Q: What does HSE give for Th3Sb3As in R3c?
A: The theoretical energy gap is 0.22 eV.

Q: What does HSE give for Ta2NbO8 in P-1?
A: The theoretical energy gap is 3.69 eV.

Q: What does r²SCAN give for LiFeGe in F-43m?
A: The theoretical energy gap is 0.00 eV.

Q: What does r²SCAN give for NaCoMn2S4 in Pmn21?
A: The theoretical energy gap is 0.10 eV.

Q: What does r²SCAN give for Ba$_3$B$_{17}$O$_4$ in Pmn2$_1$, #31?
A: The theoretical energy gap is 0.18 eV.

Q: What does r²SCAN give for the palladium boride Pd$_6$B in C2/m, #12 (nonmagnetic calculation)?
A: The theoretical energy gap is 0.00 eV.

Task: estimate the r²SCAN+rVV10 result for GeSiN$_2$S in Cc, #9.
Answer: theoretical energy gap 3.74 eV

Task: estimate the HSE result for Na$_{14}$LaTcSi$_4$O$_{20}$ in I$\bar{4}$, #82.
Answer: theoretical energy gap 2.06 eV